Simulation summary

r2SCAN gives Hg at the Ti position in rutile TiO₂ in P4₂/mnm (spin-polarized, total moment 1 μB at charge state -1 and 0 μB at charge state -2) (remark: one charge is never the lowest (negative U); depends on the cell's size; the host also self-traps holes; such energies were too low in their lab check) a vertical photoionization energy (hole release from charge -1) of 1.05 eV.
r2SCAN predicts that Y on Zr's site in HfZrO4 in Pc (net spin 1 μB at charge 0 and 0 μB at charge -1) (remark: the same atoms are lower as another defect; the host also self-traps holes; such energies were too low in their lab check) has a vertical photoionization energy (hole release from charge 0) of 0.90 eV.
HSE06 predicts that Ca at the Ga position complexed with an O vacancy defect in beta-Ga₂O₃ in C2/m (CN(O site) = 3 Ga at 1.91 Å on average, CN(Ga site) = 6 O at 2.00 Å on average, total moment 1 μ_B in the 0 charge state and 0 μ_B in the -1 charge state, using the metastable structure of the -1 charge state) (remark: one charge is never the lowest (negative U); such energies were too low in their lab check) has a vertical photoionization energy (electron release from charge -1) of 2.44 eV.
DD-r²SCAN predicts that W at the Al position in α-Al₂O₃ (spin-polarized, total moment 0 μB at charge state -3 and 1 μB at charge state -4) (remark: one charge is never the lowest (negative U); a lower electronic state was found; an unsure charge correction; a lower state was found; such values missed their lab check) has a vertical photoionization energy (electron release from charge -4) of 3.61 eV and a vertical emission energy if radiative (hole capture at charge -4) of 6.54 eV.
HISS predicts that Si at the Hf position complexed with W at the Hf position in monoclinic HfO₂ (net magnetization 1 μB (q = -1), 2 μB (q = -2), metastable geometry for q = -2) (remark: may be a broken-symmetry spin state; such values missed their lab check) has a vertical photoionization energy (electron release from charge -2) of 2.07 eV.
r2SCAN gives Pt at the Zr position in monoclinic ZrO₂ (net magnetization 1 μB (q = -3), 0 μB (q = -4), metastable geometry for q = -3) (remark: it has rearranged away from the named sites; one charge is never the lowest (negative U); such energies were too low in their lab check) a vertical photoionization energy (electron release from charge -4) of 2.48 eV.
DD-r²SCAN predicts that Fe at the Y position in cubic Y₂O₃ (Y site surrounded by 6 O atoms averaging 2.28 Å away, m_tot(q = +2) = 3 μB, m_tot(q = +1) = 4 μB) (remark: the host also self-traps holes; such values missed their lab check) has a vertical photoionization energy (hole release from charge +2) of 2.19 eV.
r2SCAN predicts that F at the O position in A-La₂O₃ (O site with La coordination number 6 and average bond distance 2.73 Å, supercell moment 1 μB for charge 0, 0 μB for charge -1, metastable atomic arrangement for charge -1) (remark: one charge would lose its carrier to a band; such energies were too low in their lab check) has a vertical photoionization energy (electron release from charge -1) of 0.50 eV.